formula & case & functional & remark & result \\
\hline
gas-phase electron-impact dissociative ionization MgS + e⁻ → S⁺ + Mg + 2e⁻ & - & ωB97M-V//ωB97X-D3(BJ) & not checked against measurements & E$_{th}$ (thermochemical, 0 K) 12.35 eV \\
one H atom on free-standing monolayer h-BN with a four-atom hole (one N and its three neighbours) whose 6 rim atoms are replaced by O & - & RPBE-D3(0) on r2SCAN+rVV10 geometries & barely checked against measurements & E$_{bind}$ at the global-minimum site (free-atom reference, bound states positive) 0.04 eV; energy relative to ½ H2 (at its deepest site) 2.25 eV; energy relative to an adatom on the pristine sheet (at its deepest site) 0.01 eV \\
bare Mo(110) & MoO2Cl2 adsorbed on a full inhibitor layer of thiophene (bound by thiophene → C4H4S*; 2.6 per nm²), less one molecule per cell,, 1.54 nm² cell & optB88-vdW//r2SCAN+rVV10 & not checked against measurements & ΔE$_{ads}$ for the molecularly adsorbed state (negative = stable) -4.88 eV \\
clean (100) surface of cubic TaN after uptake of 15.6 F atoms/nm² & in-plane supercell area: 0.77 nm2 & r2SCAN+rVV10 & a rebuilt layer, which a real surface needn't reach; from a provisional projection; r2SCAN+rVV10's magnetism here may be an artefact; the slab may be too thin; the starting surface has a lower form & ⟨ICOHP⟩ of F–Ta bonds for an added F atom bound to 2 Ta with at least one of them over 0.6 Å higher than itself -3.92 eV; mean F–Ta bond index ICOBI for added F located more than 0.6 Å below the topmost of its 2 bonded Ta 0.37 \\